Computed values

According to r2SCAN+rVV10, the ferroelectric orthorhombic phase of HfO2 with 75% Zr on cation sites, the dopants filling neighbouring cation layers perpendicular to [010] one after another (shift-across path via Pbcm (O crosses the cation planes), homogeneous reversal, Zr24Hf8O64 cell, zero stress) (remark: not checked against measurements) has a switching barrier of 138.9 meV per formula unit, an energy of the reversed state relative to the start, with the dopants left in place of -0.1 meV per formula unit and a spontaneous polarization (half the charge switched along c) of 66.9 μC/cm². At the DFT-LDA level, vacancy-compensated Be-doped Pca2₁ HfO2, Be on 6.25% of cation sites and vacancies on 3.12% of O sites (σ = 0, Hf30Be2O62 SQS (one configuration), lowest path found for P reversal of 32 f.u., no constraint on the path) (remark: not checked against measurements) shows a switching barrier of 37.2 meV per formula unit. At the r2SCAN+rVV10 level, wurtzite GaN with Mg on 25% of the cation sites and Hf on 25% of the cation sites (stress-free, one quasi-random Ga24Mg12Hf12N48 cell, lowest unconstrained path found for polarization reversal in 48 formula units) (remark: not checked against measurements) shows a switching barrier of 71.5 meV per formula unit. According to HSE06 on r2SCAN+rVV10 geometries, polar orthorhombic (Pca21) ZrO2 with Ti on 6.25% of the cation sites ((111) film at -3% biaxial strain, one quasi-random Zr30Ti2O64 cell, uniform polarization reversal with the polar and spacer layers swapping roles) (remark: not checked against measurements; the path passes a structure below both polar states) has a switching barrier of 12.7 meV per formula unit.